formula & space group & system & method & remark & E$_f$ [eV] \\
\hline
Al1 Ga1 P1 Sb1 & P3m1, trigonal & neutral Sb$_{\mathrm{P}}$ center, 36-atom host supercell, chemical potentials taken from the elemental phases & PBEsol & - & 0.4 \\
rhombohedral InGaAl₂O₆ & R3 & neutral In antisite on the Al site (In(Al)) (site 2 of 2), 40-atom supercell, elemental reference states & PBEsol & - & 4.4 \\
zinc cadmium sulfide (ZnCd$_3$S$_4$) & P$\bar{4}$3m, cubic & neutral V$_{\mathrm{Zn}}$ center, 32-atom host supercell, chemical potentials taken from the elemental phases & r2SCAN & - & 4.8 \\
CsLiBr2 & P4/nmm & neutral Li vacancy, 32-atom cell, from the pure elements & RPBE & doubtful: it includes the strain energy of another functional's geometry & 3.8 \\